Computed values

| crystal | symmetry | functional | volume [Å³ per atom] |
|---|---|---|---|
| Y8CuSe7 | Fm-3m | r2SCAN | 24 |